formula & space group & system & method & result \\
\hline
titanite-type CaGe$_2$O$_5$ & No. 15 & - & vdW-DF2 & calculated widest band gap in the vicinity of the Fermi level 2.716 eV; calculated HOMO-LUMO gap 2.716 eV \\
RuRh2 & I4/mmm & (001) surface, 17.0 Å film & PET-OMAD-S (machine-learned potential) & γ$_{surf}$ 2.37 J/m2 \\
Y$_6$Co$_3$Pd$_2$AuC$_3$ & No. 12 & - & OFR2 & calculated bandgap 0.00 eV \\
WSTe & No. 216 & (001) facet, 15.2 Å thick & DFT (LDA) & DOS near E$_F$ (about ±0.2 eV) 0.704 states/eV per atom \\